Calculated properties

With a hydrogen-like model (on r²SCAN+rVV10's band mass), we obtain for Cu vacancy in LiSr2Cu3Se4 [P21/m] (remark: a hydrogen-like estimate) an acceptor level position above Ev of 0.04 eV and a deepest defect energy level (above the VBM or below the CBM, whichever is closer) of 0.04 eV.